Computed values

formula & symmetry & system & theory & result \\
\hline
cubic cadmium telluride(110) & F-43m & 9.2 Å thick film & PBEsol+D3 & γ_surf 0.41 J/m^2 \\
CuMgO2 & I4_1/amd & - & SevenNet-0 (machine-learned potential) & formation energy -1.60 eV atom⁻¹ \\
Sb2Se3 & - & sheet & HSE06@PBE & ionisation energy 5.48 eV \\
Ge4HfSi2Ta2 & P2 & - & LDA (VWN) & calculated band gap Eg 0.00 eV \\